r2SCAN run on W2Ni5Pt [#69], dopants on nearby sites finished: shortest Pt–Pt distance = 2.493 Å
r2SCAN run on PtAu5Sn6Sb6 [#1], well-separated dopants finished: shortest Pt–Pt distance = 6.815 Å
r2SCAN run on Ir14PtAl3 [Pm], close pair finished: shortest Pt–Pt distance = 2.726 Å
r2SCAN run on Cr2PtRh5 [#42], dopants on nearby sites finished: shortest Pt–Pt distance = 2.714 Å
r2SCAN run on La6Pd12PtZn4 [#38], intermediate pair configuration finished: shortest Pt–Pt distance = 5.412 Å